Simulation summary

Ti2Re3Cu2 (I4/mmm); DFT-r2SCAN; density 13.17 g/cm³; cohesive energy 5.87 eV/atom; states at Fermi level 0.60 per eV per atom